PBEsol run on ZrMnPt2 [I4/mmm], (100) surface, 6.0 Å film finished: E_surf = 2.18 J m-2
HSE06 run on InAl2PSb2(11-20) surface [P3m1, trigonal], 4.3 Å film finished: E_surf = 0.39 J m-2